formula	system	functional	remark	result
amorphous SiO2 with 4.1 OH per nm²	etch step (*O)2Si(OH)2 + HF(g) → (*O)SiF(OH)2 + *OH (HF breaking the Si-O back bond), at a site where one Si atom starts bonded to O at 1.60, O at 1.63, O at 1.64, O at 1.64 Å, 1.45 nm² cell	ωB97M-V//r²SCAN+rVV10	not checked against measurements; one patch of a glass that a learned potential made; one site of one small amorphous model; the surface is metastable, as it has a lower form	ΔE_ads before reaction (negative if bound) -0.70 eV; reaction energy ΔE_r from the isolated reactants to the product -0.53 eV; reaction energy from the separated reactants to the product, at the best site found -0.76 eV
otherwise H-covered Ge(001) with a (2×1) reconstruction	reaction PH2C(CH3)3(g) → PH2* + C(CH3)3* (dissociative adsorption) at the two atoms of one dimer (bare Ge and bare Ge), 2.56 nm² supercell	HSE06-D3(BJ)//r²SCAN+rVV10	not checked against measurements	adsorption energy of the reactant before it reacts (negative values mean binding) -1.67 eV; overall reaction energy, from the separated reactants to the product -2.22 eV
Si(100)-(2×1), with one H on each dimer atom	reaction Si-H* + Mg(EtCp)2 → Si-Mg(EtCp)* + EtCpH (ligand exchange on a hydrogen-ended surface), 1.18 nm² cell	rev-vdW-DF2//r²SCAN+rVV10	not checked against measurements	ΔE_ads of the pre-reaction complex (negative when bound) -0.73 eV; energy of the separated products relative to the separated reactants 0.40 eV; net energy change for adsorption plus surface reaction, starting from separated reactants and excluding product desorption -0.16 eV; E_des of the gas-phase product 0.56 eV
fluorinated (-111) surface of monoclinic HfO2 with 18.3 F atoms per nm²	ligand transfer F* + CH3COOH → CH3COO* + HF, which hands CH3COO to a top Hf atom (originally bonded to 5 F and 3 O), 1.31 nm² supercell	r²SCAN+rVV10	not checked against measurements; the starting site has a lower form; the surface is metastable, as it has a lower form	ΔE_ads before reaction (negative if bound) -1.50 eV
β-Si3N4(0001) (clean surface)	etch step NF3(g) → 3 F (each on 1 Si) + N (on 1 N), with the surface's Si-N parted, and Si-N and Si-N formed (NF3 breaking its N-F bond), cell area 1.50 nm²	r²SCAN+rVV10	not checked against measurements; the surface is metastable, as it has a lower form	ΔE_ads prior to reaction (< 0 when bound) -0.66 eV; energy of the product state with respect to the non-interacting reactants -13.25 eV